Calculated properties

Task: estimate the r2SCAN meta-GGA result for Ni substituting for Al at the Σ5 (310)[001] symmetric tilt grain boundary in CsCl-type NiAl (one antisite atom per 0.78 nm²) (remark: not checked against measurements).
Answer: segregation energy at the most stable site, relative to a substitutional site in bulk NiAl (negative = favorable segregation) -0.61 eV